With r2SCAN with semicore states, we obtain for an O atom (bonded to 1 In, 1 Ga and 1 Zn at 1.87 to 2.04 Å) in low-density amorphous InGaZnO₄ (5.24 g/cm³) (defect-free, quenched sample 3) (remark: such values missed their lab check; a learned potential made the glass) a ¹⁷O quadrupolar coupling constant C_Q of 5.26 MHz.